Calculated properties

| Crystal | Symmetry | System | Theory | Remark | Substitution energy E$_{sub}$ [eV] |
|---|---|---|---|---|---|
| CaIrNiP$_{2}$ | I-4m2 | Te substituting for P, 1 out of 10 | r²SCAN | - | 1.13 |
| TiV8Mo3 | P3m1 | Ta substituting for Mo (next to 3 Mo, 1 Ti and 12 V), 1 in 9 | r²SCAN | - | -0.49 |
| ZrMoS$_{4}$ | P-3m1 | N substituting for S (site 4 of 4), 1 out of 32 | r2SCAN+rVV10 | - | 2.31 |
| YbPt$_{3}$ | Pm-3m | Co substituting for Pt, 1 out of 24 | PBEsol | doubtful: the reference from which the result counts may be unsound | 0.89 |